Computed values

| Formula | Case | Functional | Remark | Result |
|---|---|---|---|---|
| BP:C (F-43m, [C] = 1.3×10²¹ cm⁻³, 3.12% of the P sublattice) | periodic dopants in charge state q = 0, undoped lattice parameters from r2SCAN, w/o SOC | TASK on r2SCAN geometries | not checked against measurements | number of delocalised holes introduced per dopant 1 |
| Be-substituted 3C-SiC (F-43m, 1.56% of the Si sublattice, dopant concentration 7.6×10²⁰ cm⁻³) | neutral impurities periodically arranged on sites of 3m symmetry, undoped crystal's r2SCAN cell dimensions, no spin-orbit interaction | DFT-r2SCAN | not checked against measurements; another form is close in energy, and other methods may prefer it; one dopant per cell can't show mixed charge states | number of delocalised holes introduced per dopant 1 |
| BP:Be (F-43m, [Be] = 1.3×10²¹ cm⁻³, 3.12% of the B sublattice) | periodic dopants in charge state q = 0, undoped lattice parameters from r2SCAN, w/o SOC | TASK on r2SCAN geometries | not checked against measurements | number of delocalised holes introduced per dopant 1 |
| bulk BP (F-43m) in which 1.56% of the phosphorus sites are occupied by germanium (impurity density 6.7×10²⁰ cm⁻³) | periodic dopants in charge state q = 0, undoped lattice parameters from r2SCAN, w/o SOC | LAK on r2SCAN geometries | not checked against measurements | number of delocalised holes introduced per dopant 1 |
| bulk GaSb (F-43m) in which 1.56% of the gallium sites are occupied by zinc (impurity density 2.7×10²⁰ cm⁻³) | periodically arranged neutral impurities, cell dimensions from r2SCAN+rVV10 for the undoped crystal, no spin-orbit interaction | LAK on r2SCAN geometries | not checked against measurements | number of delocalised holes introduced per dopant 1 |
| Sb-doped 2H-WSe<sub>2</sub> (P63/mmc) with 2.08% of Se sites substituted (6.7×10²⁰ cm⁻³) | bulk layered structure, periodically repeated neutral impurities, r2SCAN+rVV10 lattice of the pure host, spin-orbit coupling not included | r2SCAN on r2SCAN+rVV10 geometries | not checked against measurements | number of delocalised holes introduced per dopant 1 |
| AlP:Mg (F-43m, [Mg] = 1.5×10²¹ cm⁻³, 6.25% of the Al sublattice) | periodic dopants in charge state q = 0, undoped lattice parameters from r2SCAN, w/o SOC | LAK on r2SCAN geometries | not checked against measurements | number of delocalised holes introduced per dopant 1 |
| Be-substituted GaAlAs<sub>2</sub> (P-4m2, 6.25% of Ga atoms replaced, dopant density 6.8×10²⁰ cm⁻³) | ordered alloy, neutral dopants in a periodic supercell, undoped r2SCAN lattice parameters, without SOC | DFT-r2SCAN | not checked against measurements | number of delocalised holes introduced per dopant 1 |
| Mg-substituted InAlP<sub>2</sub> (P-4m2, 6.25% of Al atoms replaced, dopant density 6.8×10²⁰ cm⁻³) | ordered alloy, neutral dopants in a periodic supercell, undoped r2SCAN lattice parameters, without SOC | HSE06 on r2SCAN geometries | not checked against measurements | number of delocalised holes introduced per dopant 1; calculated E<sub>C</sub> − E<sub>V</sub> of the undoped host 2.267 eV |
| 2H-MoS<sub>2</sub> (P63/mmc) containing 2.3×10²¹ cm⁻³ substitutional Ti_Mo defects (12.5% of Mo sites) | bulk layered structure, periodically repeated neutral impurities, r2SCAN+rVV10 lattice of the pure host, spin-orbit coupling not included | r2SCAN on r2SCAN+rVV10 geometries | not checked against measurements; one dopant per cell can't show mixed charge states | number of delocalised holes introduced per dopant 2 |
| bulk InP (F-43m) in which 1.56% of the indium sites are occupied by calcium (impurity density 3.1×10²⁰ cm⁻³) | periodically arranged neutral impurities, cell dimensions from r2SCAN+rVV10 for the undoped crystal, no spin-orbit interaction | LAK on r2SCAN geometries | not checked against measurements | number of delocalised holes introduced per dopant 1 |